Simulation summary

Task: estimate the HSE result for NdLuO2 (#166) (in the unit cell of GdNdO2).
Answer: theoretical band gap Eg 0.00 eV

Q: What does GW (G0W0 from PBEsol) give for sellaite (magnesium fluoride) ((110) in-plane biaxial strain of +3%, no out-of-plane cell relaxation)?
A: The theoretical band gap Eg is 10.98 eV.
When unstrained MgF2 (P42/mnm) is measured, the optical gap is 11.8 eV (single crystal).

Q: What does PBEsol+DMFT give for Fe2InS2 (I4/mmm)?
A: The theoretical band gap Eg is 0.00 eV.

Q: What does DD-r2SCANH give for Hg4P6N12O (I-43m)?
A: The theoretical band gap Eg is 2.70 eV.

Q: What does mBEEF give for HfAl2CdO6 (#187) (in the unit cell of CdGa2HfO6)?
A: The theoretical band gap Eg is 0.00 eV.

Task: estimate the optB88-vdW result for Hg2Zn3MgTe6 (#5) (ε_biax = +1.6% in the (001) plane).
Answer: theoretical band gap Eg 0.57 eV

Task: estimate the optB88-vdW result for Fe2Ni9Si (P4/mmm).
Answer: theoretical band gap Eg 0.00 eV

Task: estimate the LDA result for Ca2BaI6 (P-31m) (at 1 GPa).
Answer: theoretical band gap Eg 3.13 eV

Q: What does r2SCAN-L give for Ga3SbN2As2 (#6)?
A: The theoretical band gap Eg is 0.00 eV.

Q: What does MS1 give for InAlTeS5 (#1)?
A: The theoretical band gap Eg is 1.95 eV.

Task: estimate the GGA-PBEsol result for double perovskite YBa2SbO6 (+2.25% [110]/[001] shear strain).
Answer: theoretical band gap Eg 3.97 eV

Task: estimate the r²SCAN result for In5NiY (#123).
Answer: theoretical band gap Eg 0.00 eV

Q: What does MN15 give for CdMgTe2 (#1) (Cm site ordering, fraction of unlike pairs = 58%)?
A: The theoretical band gap Eg is 3.18 eV.

Task: estimate the HSE result for AlCuAg2 (#123) (remark: doubtful: it relaxed to a cell whose proportions differ from the given one's by over 8%).
Answer: theoretical band gap Eg 0.00 eV

Task: estimate the HSE result for Bi2MgBa2 (#36) (uniaxially strained by -2.4% along [010]).
Answer: theoretical band gap Eg 0.92 eV

Task: estimate the rev-vdW-DF2 result for AlBi2MnO6 (#146).
Answer: theoretical band gap Eg 0.00 eV